B2GP-PLYP-D3(BJ)//ωB97X-D3(BJ) run on dissociative electron ionisation of an isolated GaBr3(CO) molecule into GaBr2(CO)⁺, atomic bromine and 2 outgoing electrons (remark: not checked against measurements) finished: Eth (thermochemical, 0 K) = 10.87 eV
B2GP-PLYP-D3(BJ)//ωB97X-D3(BJ) run on the gas-phase ion-pair formation e⁻ + SnH2(NCMe) → SnH(NCMe)⁺ + H⁻ + e⁻, NCMe: acetonitrile (remark: not checked against measurements) finished: Eth (thermochemical, 0 K) = 7.91 eV
ωB97M-V//ωB97X-D3(BJ) run on Cl atom elimination from HfClBr upon gas-phase electron capture to leave the HfBr⁻ anion (remark: not checked against measurements; spin-contaminated) finished: Eth (thermochemical, 0 K) = 4.75 eV
PBE0-D3(BJ)//ωB97X-D3(BJ) run on the gas-phase dissociative electron attachment e⁻ + BBr3(NCMe) → BBr3⁻ + MeCN, NCMe: acetonitrile (remark: not checked against measurements) finished: Eth (thermochemical, 0 K) = -0.41 eV
B2GP-PLYP-D3(BJ)//ωB97X-D3(BJ) run on dissociative electron ionisation of an isolated MoCl5 molecule into MoCl4⁺, atomic chlorine and 2 outgoing electrons (remark: not checked against measurements) finished: Eth (thermochemical, 0 K) = 10.62 eV
CCSD(T)//ωB97X-D3(BJ) run on ionizing electron collision that splits a free AgCl molecule to give Cl + Ag⁺ + 2e (remark: not checked against measurements) finished: Eth (thermochemical, 0 K) = 10.68 eV
B2GP-PLYP-D3(BJ)//ωB97X-D3(BJ) run on fragmentation of an isolated ZrCl3(NH2) molecule into ZrCl3⁻ and NH2 upon electron attachment (remark: not checked against measurements; a ground state's spin is unsure; spin-contaminated) finished: Eth (thermochemical, 0 K) = 2.98 eV
r²SCAN-D4//ωB97X-D3(BJ) run on dissociative (e,2e) reaction of gas-phase AlHFCl leading to neutral AlFCl and the H⁺ ion (remark: not checked against measurements) finished: Eth (thermochemical, 0 K) = 17.03 eV
ωB97M-V//ωB97X-D3(BJ) run on gas-phase ion-pair formation e⁻ + Ta(NtBu)H → TaH⁻ + NtBu⁺ (rearranged) + e⁻ (remark: not checked against measurements; unsure, as CCSD(T) disagrees; a ground state's spin is unsure; spin-contaminated; lacks the spin-orbit correction) finished: Eth (thermochemical, 0 K) = 11.19 eV
r²SCAN-D4//ωB97X-D3(BJ) run on electron-impact dissociative attachment of NbFCl3 gas forming NbFCl2 and Cl⁻ (remark: not checked against measurements) finished: Eth (thermochemical, 0 K) = 0.62 eV
r²SCAN-D4//ωB97X-D3(BJ) run on gas-phase dissociative electron attachment e⁻ + Ru(allyl)I → RuI + allyl⁻ (remark: not checked against measurements) finished: Eth (thermochemical, 0 K) = 2.87 eV
ωB97M-V//ωB97X-D3(BJ) run on H atom elimination from SeHBr upon gas-phase electron capture to leave the SeBr⁻ anion (remark: not checked against measurements) finished: Eth (thermochemical, 0 K) = 0.54 eV